## InN (space group P6_3mc) doped with 8.9×10²⁰ cm⁻³ of Ge replacing 2.78% of the In atoms, periodic array of neutral dopants, at the undoped r2SCAN lattice, no spin-orbit coupling
TASK on r2SCAN geometries results
remark: the same calculation in HSE06 missed its lab check
m*_opt ∥ c (undoped host, rigid bands, same n): 0.367 m_e
in-plane (⊥ c) electron optical mass for the rigid-band host at equal carrier concentration: 0.403 m_e